A H–Sn defect pair (Hᵢ–Sn_In) in ZB indium phosphide (charge 0, atom: Sn with 4 P at 2.61 to 3.11 Å, part of the defect) was studied in r²SCAN, where its ground-state Bader charge of Sn equals 0.69 e.
Within r²SCAN on r²SCAN+rVV10 geometries, a Sn atom (in C4H13N2OSn; bonded to 2 N and O, and to 2 O of the surface) of the adsorbed product of the step O-Sn(NMe2)3* + H2O → O-Sn(NMe2)2(OH)* + HNMe2 (earlier: Sn(NMe2)4 binds at O-H and loses NMe2 as HNMe2) on hydroxylated monoclinic HfO2(-111), with 2.3 terminal OH and 2.3 bridging OH per nm² (coverage 0.76 per nm²) (remark: the product may have lower forms) is found to have a ground-state Bader charge of Sn of 2.28 e, a Bader charge on core-ionised Sn, counting the hole's positive charge of 2.52 e and a number of electrons gained by the adsorbate on core-hole formation from Bader analysis, which overestimates the charge transfer of 0.32.
Within r²SCAN, one extra Sn atom in molybdenum phosphide (MoP) [P6̄m2, #187] (having taken the site of one P, which it pushed off) is found to have a q_Bader(Sn) of 0.17 e, a magnetic moment on the Sn atom of 0 Bohr magnetons, a defect relaxation volume of 27.5 Å^3, a shortest Sn-P interatomic distance of 2.56 Å and a shortest Sn-Mo interatomic distance of 2.58 Å.
Within r²SCAN, substitutional Sn on the Pd site in amorphous Pd₈₀Si₂₀ (mean over sites) (remark: a learned potential made the glass) is found to have a net atomic charge of Sn from Bader analysis of 0.80 e, a Bader volume of Sn of 15.7 Å^3, a magnetic moment on Sn of 0 Bohr magnetons and a minimum interatomic distance to Sn of 2.65 Å.